Crystal & Symmetry & System & Functional & Remark & E$_{surf}$ [J/m^2] \\
\hline
PoTeSe & P3m1 & (10-13) surface & r²SCAN+rVV10 & - & 0.41 \\
AgScS2 & P3m1 & (01-13) surface & r²SCAN & perhaps lowered by a distortion & 0.52 \\
tungsten manganese boride W$_{2}$MnB$_{4}$ & Immm, no. 71 & (001)-oriented surface & r²SCAN & - & 2.26 \\
vanadium iron nickel silicide V$_{3}$FeNi$_{2}$Si$_{3}$ & Amm2, no. 38 & (140)-oriented surface & r²SCAN & - & 2.38 \\
Ni4Pd & I4/mmm & (105) surface & r²SCAN+rVV10 & - & 2.15 \\
BeGa2S4 & I-4 & (103) surface & r²SCAN & - & 0.70 \\
molybdenum manganese boride Mo$_{2}$MnB$_{2}$ & P4/mbm, no. 127 & (211)-oriented surface & r²SCAN+rVV10 & - & 3.50 \\
Ti6CrFe5N2 & P4mm & (001) surface, another cut & r²SCAN & - & 1.83 \\
copper manganese vanadium oxide CuMnVO$_{4}$ & Pnma, no. 62 & (210)-oriented surface & r²SCAN+U+rVV10 & perhaps lowered by a distortion & 0.72 \\
strontium arsenide SrAs$_{3}$ & C2/m, no. 12 & (201)-oriented surface & r²SCAN & - & 0.56 \\
vanadium nitride VN & P$\bar{6}$2m, no. 189 & (10$\bar{1}$1)-oriented surface & r²SCAN & - & 2.27 \\
magnesium ruthenium oxide MgRu$_{2}$O$_{6}$ & P$\bar{3}$1m, no. 162 & (0001)-oriented surface & r²SCAN & - & 0.63 \\